| Crystal | Space group | Method | Result |
|---|---|---|---|
| Hf$_6$RuBi$_2$ | P-62m | r²SCAN | d$_{NN}$(Hf–Ru) 2.65 Å; d$_{NN}$(Hf–Bi) 3.04 Å |
| Ba$_2$(Se$_2$O$_5$)(SeO$_3$) | P-1 | r²SCAN | d$_{NN}$(Se–O) 1.66 Å; d$_{NN}$(Ba–O) 2.69 Å |
| Ba$_{12}$Sr$_6$Ca | R-3 | r²SCAN | d$_{NN}$(Sr–Ca) 4.10 Å; Ba–Ba nearest-neighbor distance 4.30 Å |
| Sr$_3$Ag$_7$Ga$_2$ | R-3m | r²SCAN | d$_{NN}$(Ag–Ga) 2.70 Å; Ag–Ag nearest-neighbor distance 2.91 Å; d$_{NN}$(Sr–Ga) 3.38 Å; d$_{NN}$(Sr–Ag) 3.40 Å |
| Sc2BiTe | R-3m | r2SCAN+rVV10 | d$_{NN}$(Sc–Bi) 2.95 Å; d$_{NN}$(Sc–Te) 2.97 Å |
| RuGa2Al6 | P-62m | r²SCAN | d$_{NN}$(Ru–Al) 2.53 Å; d$_{NN}$(Ga–Al) 2.60 Å |
| C$_{26}$H$_{20}$N$_2$O$_2$S$_4$ | P-1 | r2SCAN+rVV10 | d$_{NN}$(C–H) 1.08 Å; d$_{NN}$(C–O) 1.21 Å; C–C nearest-neighbor distance 1.36 Å; d$_{NN}$(C–N) 1.37 Å; d$_{NN}$(C–S) 1.65 Å |
| potassium antimonide | P6$_3$/mmc | r2SCAN+rVV10 | d$_{NN}$(K–Sb) 3.48 Å |
| CmMnAsO | P4/nmm | r²SCAN | Cm–O nearest-neighbor distance 2.32 Å; d$_{NN}$(Mn–As) 2.53 Å |
| MgPd$_2$Zn$_2$ | C2/m | r²SCAN | d$_{NN}$(Pd–Zn) 2.61 Å; d$_{NN}$(Mg–Pd) 2.63 Å |
| LaYO$_2$(CN$_2$) | P3m1 | r²SCAN | d$_{NN}$(C–N) 1.23 Å; d$_{NN}$(Y–O) 2.25 Å; d$_{NN}$(La–O) 2.34 Å |
| C$_{12}$H$_{16}$AgBF$_4$N$_4$O$_2$ | P-4 | r2SCAN+rVV10 | d$_{NN}$(C–H) 1.09 Å; d$_{NN}$(C–N) 1.15 Å; d$_{NN}$(B–F) 1.40 Å; d$_{NN}$(C–O) 1.42 Å; d$_{NN}$(Ag–N) 2.24 Å |
| Sr$_{11}$Os$_4$O$_{24}$ | C2/c | r²SCAN | d$_{NN}$(Os–O) 1.85 Å; d$_{NN}$(Sr–O) 2.37 Å |
| Ca$_2$PbZrO$_6$ | R3 | r²SCAN | d$_{NN}$(Zr–O) 2.05 Å; d$_{NN}$(Pb–O) 2.14 Å; d$_{NN}$(Ca–O) 2.32 Å |
| FePt$_2$ | I4$_1$/amd | r²SCAN | Pt–Pt nearest-neighbor distance 2.69 Å; d$_{NN}$(Fe–Pt) 2.70 Å |
| TmNiAl$_2$ | Cmcm | r²SCAN | d$_{NN}$(Ni–Al) 2.44 Å; d$_{NN}$(Tm–Ni) 2.76 Å |